Relaxed structures from a DFT study of a free-standing (001) film of 6 cation layers cut from polar orthorhombic (Pca21) ZrO2; polar axis c, 1×2 cell, with 2 × (OH⁻ added on the positive face and H⁺ added on the negative face), doped with 1 Hf for Zr per 53 Å² cell

They can include metastable forms, forms that only their symmetry keeps from distorting, and reference structures, such as a clean host or a free molecule. Many lattices were held, and may come from another functional. Learned potentials proposed many of the starting structures, and made any amorphous part.

A film (4 H, 1 Hf, 50 O and 23 Zr atoms), relaxed in r2SCAN+rVV10:
78
Lattice="5.0622 0 0 0 10.5463 0 0 0 30.6" pbc="T T F"
H 1.552 1.961 7.013
O 2.165 1.318 7.398
H 3.479 4.818 7.423
O 2.721 4.194 7.46
O 4.688 6.038 8.096
O 0.606 8.676 8.181
O 0.289 3.248 8.315
O 4.413 0.609 8.69
Zr 3.56 2.477 8.71
Zr 1.189 4.955 8.761
Zr 1.184 10.511 8.791
Zr 4.082 7.765 8.909
O 2.386 6.554 9.768
O 2.791 9.235 9.783
O 2.198 1.34 10.022
O 2.697 3.889 10.014
O 0.404 4.672 10.702
O 4.741 7.27 10.703
O 4.553 2.119 10.832
O 0.47 9.889 10.754
Zr 3.74 0.254 11.147
Zr 3.651 5.404 11.236
Zr 1.523 8.124 11.179
Zr 1.32 2.812 11.327
O 2.369 6.669 12.433
O 2.843 9.295 12.416
O 2.34 1.373 12.516
O 2.738 4.045 12.535
O 4.709 0.658 13.136
O 4.689 5.917 13.114
O 0.507 8.539 13.13
O 0.435 3.312 13.238
Zr 3.805 7.742 13.73
Zr 1.392 10.365 13.728
Zr 3.731 2.444 13.763
Zr 1.363 5.128 13.806
O 2.367 1.227 15.034
O 2.407 6.511 15.008
O 2.821 9.144 15.035
O 2.78 3.873 15.055
O 4.718 1.955 15.631
O 4.778 7.189 15.564
O 0.442 9.873 15.605
O 0.44 4.619 15.725
Zr 3.766 0.158 16.275
Zr 1.394 2.791 16.288
Zr 3.733 5.46 16.312
Zr 1.406 8.063 16.256
O 2.392 1.407 17.558
O 2.775 4.037 17.578
O 2.379 6.697 17.57
O 2.798 9.329 17.7
O 0.37 8.548 17.98
O 4.786 0.75 18.07
O 0.398 3.325 18.196
O 4.693 6.02 18.234
Zr 3.749 2.436 18.801
Zr 1.356 5.139 18.784
Zr 1.343 10.342 18.798
Zr 3.785 7.805 18.982
O 2.688 3.828 20.047
O 2.364 1.216 20.088
O 2.305 6.42 20.093
O 4.963 9.539 20.112
O 2.457 9.167 20.467
O 4.79 1.722 20.824
O 0.213 4.411 20.835
O 4.635 7.07 20.852
Zr 1.485 2.792 21.341
Hf 3.769 0.078 21.36
Zr 3.469 5.303 21.359
Zr 0.935 8.276 21.574
O 2.337 1.098 22.62
O 2.523 4.022 22.577
O 4.885 9.515 22.65
O 2.247 6.956 22.664
H 2.416 1.209 23.572
H 2.146 6.709 23.587

A film (4 H, 1 Hf, 50 O and 23 Zr atoms), relaxed in r2SCAN+rVV10:
78
Lattice="5.0622 0 0 0 10.5463 0 0 0 30.6" pbc="T T F"
H 1.547 1.952 7.002
O 2.16 1.309 7.388
H 3.474 4.811 7.416
O 2.716 4.187 7.453
O 4.683 6.03 8.088
O 0.6 8.668 8.169
O 0.284 3.241 8.306
O 4.408 0.602 8.681
Zr 3.555 2.47 8.701
Zr 1.184 4.948 8.753
Zr 1.18 10.502 8.78
Zr 4.078 7.758 8.901
O 2.381 6.546 9.76
O 2.785 9.227 9.774
O 2.192 1.332 10.013
O 2.692 3.882 10.007
O 0.399 4.665 10.694
O 4.736 7.262 10.695
O 0.464 9.881 10.744
O 4.548 2.112 10.824
Zr 3.736 0.248 11.138
Zr 3.646 5.396 11.23
Zr 1.518 8.116 11.171
Zr 1.316 2.805 11.319
O 2.364 6.662 12.427
O 2.838 9.288 12.408
O 2.335 1.366 12.508
O 2.733 4.038 12.528
O 4.704 0.652 13.129
O 4.683 5.91 13.108
O 0.502 8.532 13.124
O 0.43 3.305 13.232
Zr 3.8 7.736 13.724
Zr 1.388 10.359 13.72
Zr 3.727 2.438 13.758
Zr 1.357 5.122 13.799
O 2.362 1.221 15.03
O 2.774 3.868 15.05
O 2.4 6.506 15.004
O 2.817 9.14 15.028
O 4.713 1.951 15.628
O 4.772 7.184 15.56
O 0.436 9.868 15.597
O 0.433 4.614 15.719
Zr 3.764 0.154 16.269
Zr 1.388 2.789 16.284
Zr 3.727 5.455 16.309
Zr 1.4 8.06 16.25
O 2.39 1.406 17.553
O 2.767 4.034 17.575
O 2.373 6.695 17.571
O 2.791 9.329 17.689
O 0.363 8.548 17.971
O 4.782 0.746 18.071
O 0.392 3.322 18.195
O 4.684 6.013 18.229
Zr 3.741 2.432 18.799
Zr 1.346 5.137 18.786
Zr 1.351 10.35 18.796
Zr 3.781 7.807 18.97
O 2.691 3.837 20.043
O 2.36 1.223 20.087
O 2.268 6.434 20.108
O 4.986 9.527 20.112
O 2.472 9.158 20.445
O 4.792 1.718 20.835
O 0.21 4.406 20.829
O 4.624 7.061 20.83
Zr 1.493 2.794 21.342
Zr 3.804 0.059 21.4
Zr 3.471 5.308 21.35
Hf 0.963 8.244 21.51
O 2.32 1.129 22.634
O 2.527 4.037 22.572
O 4.952 9.468 22.642
O 2.228 7.002 22.654
H 2.371 1.25 23.586
H 2.162 6.841 23.598

A film (4 H, 1 Hf, 50 O and 23 Zr atoms), relaxed in r2SCAN+rVV10:
78
Lattice="5.0622 0 0 0 10.5463 0 0 0 30.6" pbc="T T F"
H 1.55 1.96 7.007
O 2.164 1.316 7.392
H 3.478 4.815 7.417
O 2.72 4.192 7.455
O 4.688 6.036 8.091
O 0.607 8.674 8.175
O 0.289 3.247 8.308
O 4.413 0.607 8.68
Zr 3.56 2.475 8.704
Zr 1.189 4.953 8.756
Zr 1.184 10.509 8.784
Zr 4.083 7.763 8.904
O 2.386 6.552 9.764
O 2.791 9.233 9.779
O 2.198 1.337 10.017
O 2.697 3.887 10.009
O 0.403 4.67 10.697
O 4.742 7.267 10.698
O 0.469 9.887 10.747
O 4.554 2.116 10.825
Zr 3.74 0.251 11.143
Zr 3.651 5.402 11.232
Zr 1.523 8.122 11.175
Zr 1.32 2.809 11.321
O 2.369 6.668 12.43
O 2.842 9.293 12.413
O 2.34 1.371 12.511
O 2.738 4.043 12.53
O 4.709 0.657 13.132
O 4.688 5.916 13.111
O 0.505 8.538 13.126
O 0.434 3.31 13.233
Zr 3.804 7.74 13.728
Zr 1.391 10.363 13.725
Zr 3.731 2.443 13.76
Zr 1.362 5.126 13.801
O 2.367 1.225 15.031
O 2.779 3.872 15.05
O 2.405 6.51 15.007
O 2.82 9.143 15.033
O 4.717 1.954 15.63
O 4.777 7.189 15.563
O 0.441 9.872 15.603
O 0.438 4.617 15.719
Zr 3.766 0.156 16.273
Zr 1.393 2.791 16.283
Zr 3.733 5.459 16.309
Zr 1.405 8.063 16.257
O 2.392 1.407 17.554
O 2.773 4.037 17.573
O 2.379 6.698 17.572
O 2.795 9.329 17.696
O 0.367 8.549 17.982
O 4.785 0.747 18.074
O 0.397 3.324 18.191
O 4.692 6.016 18.23
Zr 3.746 2.438 18.794
Zr 1.354 5.138 18.785
Zr 1.349 10.346 18.8
Zr 3.782 7.803 18.979
O 2.685 3.823 20.038
O 2.355 1.23 20.087
O 2.298 6.418 20.1
O 4.976 9.539 20.123
O 2.467 9.162 20.455
O 4.799 1.728 20.832
O 0.214 4.395 20.834
O 4.637 7.062 20.841
Hf 1.493 2.788 21.319
Zr 3.796 0.078 21.392
Zr 3.471 5.29 21.361
Zr 0.955 8.249 21.555
O 2.288 1.171 22.615
O 2.518 4.016 22.564
O 2.267 6.95 22.664
O 4.918 9.487 22.658
H 2.382 1.354 23.554
H 2.172 6.719 23.593

A film (4 H, 1 Hf, 50 O and 23 Zr atoms), relaxed in r2SCAN+rVV10:
78
Lattice="5.0622 0 0 0 10.5463 0 0 0 30.6" pbc="T T F"
H 1.56 1.961 7.009
O 2.173 1.317 7.394
H 3.488 4.817 7.42
O 2.73 4.193 7.459
O 4.698 6.038 8.093
O 0.617 8.675 8.178
O 0.298 3.248 8.312
O 4.423 0.609 8.681
Zr 3.569 2.476 8.707
Zr 1.198 4.954 8.759
Zr 1.194 10.51 8.787
Zr 4.094 7.765 8.908
O 2.396 6.553 9.768
O 2.801 9.234 9.783
O 2.208 1.338 10.019
O 2.706 3.888 10.012
O 0.411 4.671 10.7
O 4.753 7.267 10.7
O 0.478 9.888 10.75
O 4.563 2.116 10.83
Zr 3.748 0.251 11.147
Zr 3.659 5.404 11.236
Zr 1.533 8.123 11.179
Zr 1.329 2.811 11.325
O 2.378 6.669 12.436
O 2.851 9.294 12.418
O 2.348 1.372 12.514
O 2.744 4.045 12.534
O 4.716 0.656 13.138
O 4.695 5.915 13.117
O 0.512 8.539 13.124
O 0.442 3.312 13.238
Zr 3.816 7.741 13.736
Zr 1.399 10.36 13.727
Zr 3.739 2.444 13.762
Zr 1.37 5.13 13.808
O 2.375 1.224 15.033
O 2.405 6.522 15.017
O 2.82 9.136 15.039
O 2.787 3.876 15.053
O 4.726 1.949 15.631
O 4.797 7.186 15.567
O 0.45 9.857 15.606
O 0.444 4.614 15.725
Zr 3.775 0.153 16.27
Zr 1.4 2.792 16.285
Zr 3.74 5.465 16.311
Hf 1.418 8.067 16.259
O 2.395 1.403 17.553
O 2.776 4.037 17.575
O 2.371 6.704 17.565
O 2.788 9.32 17.678
O 0.369 8.544 17.967
O 4.784 0.743 18.073
O 0.4 3.321 18.198
O 4.685 6.012 18.234
Zr 3.746 2.434 18.799
Zr 1.355 5.139 18.782
Zr 1.352 10.342 18.791
Zr 3.787 7.807 18.97
O 2.693 3.833 20.042
O 2.355 1.22 20.085
O 2.29 6.425 20.097
O 4.984 9.533 20.113
O 2.474 9.157 20.439
O 4.785 1.727 20.826
O 0.217 4.412 20.836
O 4.633 7.065 20.836
Zr 1.491 2.794 21.339
Zr 3.796 0.069 21.385
Zr 3.472 5.303 21.355
Zr 0.963 8.245 21.542
O 2.308 1.122 22.63
O 2.532 4.023 22.573
O 4.928 9.479 22.649
O 2.274 6.951 22.66
H 2.379 1.257 23.579
H 2.185 6.729 23.591

A film (4 H, 1 Hf, 50 O and 23 Zr atoms), relaxed in r2SCAN+rVV10:
78
Lattice="5.0622 0 0 0 10.5463 0 0 0 30.6" pbc="T T F"
H 1.546 1.959 7.02
O 2.166 1.311 7.387
H 3.477 4.824 7.425
O 2.708 4.215 7.468
O 4.726 6.015 8.094
O 0.596 8.666 8.156
O 0.289 3.232 8.307
O 4.415 0.595 8.686
Zr 3.569 2.465 8.698
Hf 1.203 4.93 8.776
Zr 1.188 10.493 8.774
Zr 4.089 7.735 8.885
O 2.381 6.52 9.737
O 2.789 9.208 9.762
O 2.198 1.319 10.011
O 2.693 3.868 10.004
O 0.409 4.652 10.69
O 4.737 7.249 10.687
O 0.473 9.866 10.738
O 4.55 2.102 10.826
Zr 3.742 0.23 11.127
Zr 3.656 5.378 11.224
Zr 1.523 8.099 11.159
Zr 1.321 2.785 11.317
O 2.371 6.644 12.413
O 2.845 9.269 12.396
O 2.341 1.345 12.503
O 2.741 4.019 12.522
O 4.711 0.63 13.121
O 4.69 5.89 13.099
O 0.51 8.511 13.113
O 0.437 3.286 13.228
Zr 3.734 2.414 13.75
Zr 3.807 7.717 13.713
Zr 1.395 10.335 13.711
Zr 1.365 5.102 13.792
O 2.37 1.198 15.021
O 2.783 3.846 15.041
O 2.409 6.485 14.993
O 2.824 9.117 15.018
O 4.78 7.161 15.548
O 4.721 1.926 15.619
O 0.444 9.843 15.589
O 0.443 4.592 15.711
Zr 1.408 8.035 16.241
Zr 3.771 0.129 16.261
Zr 1.397 2.764 16.274
Zr 3.736 5.432 16.298
O 2.396 1.378 17.543
O 2.776 4.008 17.565
O 2.382 6.67 17.559
O 2.8 9.3 17.679
O 0.371 8.52 17.965
O 4.789 0.718 18.062
O 0.4 3.295 18.186
O 4.695 5.988 18.218
Zr 3.749 2.404 18.788
Zr 1.357 5.109 18.774
Zr 1.355 10.315 18.784
Zr 3.786 7.776 18.962
O 2.698 3.804 20.033
O 2.359 1.192 20.076
O 2.295 6.397 20.088
O 4.988 9.508 20.108
O 2.477 9.128 20.434
O 4.788 1.7 20.818
O 0.222 4.384 20.824
O 4.638 7.036 20.826
Zr 1.495 2.765 21.329
Zr 3.476 5.275 21.345
Zr 3.799 0.04 21.378
Zr 0.964 8.219 21.536
O 2.308 1.093 22.621
O 2.536 3.994 22.564
O 2.277 6.922 22.65
O 4.928 9.45 22.644
H 2.377 1.227 23.571
H 2.188 6.699 23.58

A film (4 H, 1 Hf, 50 O and 23 Zr atoms), relaxed in r2SCAN+rVV10:
78
Lattice="5.0622 0 0 0 10.5463 0 0 0 30.6" pbc="T T F"
H 1.547 1.877 7.005
O 2.155 1.254 7.427
O 2.722 4.171 7.449
H 3.481 4.791 7.401
O 4.699 6.039 8.09
O 0.598 8.697 8.171
O 0.289 3.247 8.32
O 4.431 0.621 8.739
Zr 3.564 2.467 8.715
Zr 1.197 4.95 8.755
Hf 1.198 10.497 8.834
Zr 4.09 7.766 8.896
O 2.392 6.555 9.764
O 2.788 9.241 9.766
O 2.196 1.343 10.03
O 2.706 3.892 10.009
O 0.415 4.679 10.699
O 4.747 7.279 10.695
O 0.489 9.893 10.763
O 4.551 2.135 10.858
Zr 3.754 0.261 11.145
Zr 3.661 5.406 11.231
Zr 1.534 8.117 11.181
Zr 1.329 2.818 11.331
O 2.382 6.67 12.433
O 2.858 9.294 12.407
O 2.348 1.374 12.517
O 2.748 4.049 12.532
O 4.718 0.657 13.14
O 4.702 5.92 13.109
O 0.521 8.537 13.13
O 0.449 3.315 13.245
Zr 3.818 7.744 13.729
Zr 1.405 10.366 13.724
Zr 3.743 2.446 13.761
Zr 1.374 5.131 13.807
O 2.378 1.23 15.034
O 2.419 6.514 15.009
O 2.833 9.148 15.031
O 2.792 3.876 15.054
O 4.729 1.96 15.632
O 4.79 7.192 15.563
O 0.453 9.876 15.603
O 0.451 4.623 15.726
Zr 3.78 0.162 16.272
Zr 1.405 2.796 16.287
Zr 3.744 5.462 16.314
Zr 1.417 8.068 16.255
O 2.404 1.412 17.556
O 2.783 4.041 17.578
O 2.39 6.703 17.573
O 2.808 9.334 17.691
O 0.379 8.556 17.979
O 4.796 0.754 18.074
O 0.408 3.331 18.199
O 4.702 6.023 18.233
Zr 3.757 2.441 18.801
Zr 1.364 5.145 18.788
Zr 1.364 10.354 18.797
Zr 3.795 7.814 18.975
O 2.707 3.842 20.046
O 2.368 1.23 20.089
O 2.302 6.435 20.102
O 4.997 9.545 20.12
O 2.487 9.165 20.446
O 4.798 1.737 20.831
O 0.231 4.422 20.836
O 4.646 7.074 20.839
Zr 1.505 2.803 21.343
Zr 3.809 0.078 21.391
Zr 3.484 5.313 21.358
Zr 0.974 8.255 21.548
O 2.321 1.134 22.635
O 2.545 4.033 22.577
O 2.286 6.96 22.664
O 4.938 9.487 22.656
H 2.392 1.271 23.584
H 2.2 6.739 23.595

A film (4 H, 1 Hf, 50 O and 23 Zr atoms), relaxed in r2SCAN+rVV10:
78
Lattice="5.0622 0 0 0 10.5463 0 0 0 30.6" pbc="T T F"
H 1.59 1.987 7.014
O 2.2 1.347 7.41
H 3.501 4.777 7.419
O 2.749 4.148 7.469
O 4.704 6.036 8.08
O 0.619 8.68 8.172
O 0.288 3.251 8.307
O 4.429 0.617 8.672
Hf 3.566 2.472 8.723
Zr 1.197 4.941 8.747
Zr 1.194 10.518 8.777
Zr 4.096 7.761 8.894
O 2.401 6.552 9.757
O 2.807 9.235 9.772
O 2.214 1.342 10.012
O 2.708 3.883 10.008
O 0.415 4.674 10.691
O 4.755 7.271 10.689
O 0.487 9.896 10.742
O 4.56 2.122 10.8
Zr 3.752 0.251 11.135
Zr 3.66 5.405 11.224
Zr 1.536 8.125 11.162
Zr 1.326 2.811 11.316
O 2.379 6.671 12.422
O 2.853 9.296 12.405
O 2.351 1.375 12.504
O 2.745 4.047 12.525
O 4.72 0.665 13.117
O 4.697 5.918 13.103
O 0.514 8.541 13.117
O 0.439 3.313 13.224
Zr 3.814 7.742 13.719
Zr 1.4 10.365 13.714
Zr 3.737 2.446 13.755
Zr 1.37 5.129 13.794
O 2.374 1.227 15.024
O 2.784 3.874 15.046
O 2.412 6.511 14.999
O 2.827 9.145 15.024
O 4.724 1.955 15.621
O 4.784 7.189 15.555
O 0.446 9.873 15.59
O 0.443 4.617 15.712
Zr 1.412 8.065 16.245
Zr 3.774 0.158 16.264
Zr 1.399 2.793 16.279
Zr 3.739 5.46 16.303
O 2.399 1.409 17.547
O 2.778 4.038 17.569
O 2.385 6.701 17.564
O 2.802 9.331 17.684
O 0.373 8.554 17.968
O 4.792 0.75 18.065
O 0.402 3.327 18.189
O 4.698 6.019 18.223
Zr 3.752 2.437 18.792
Zr 1.36 5.141 18.78
Zr 1.358 10.349 18.789
Zr 3.79 7.81 18.966
O 2.702 3.837 20.038
O 2.363 1.225 20.081
O 2.298 6.43 20.094
O 4.993 9.54 20.112
O 2.482 9.16 20.438
O 4.793 1.732 20.822
O 0.226 4.416 20.829
O 4.641 7.069 20.83
Zr 1.5 2.797 21.334
Zr 3.48 5.307 21.35
Zr 3.804 0.072 21.382
Zr 0.97 8.249 21.539
O 2.315 1.127 22.626
O 2.54 4.027 22.569
O 4.934 9.481 22.647
O 2.282 6.953 22.656
H 2.385 1.262 23.575
H 2.193 6.73 23.586
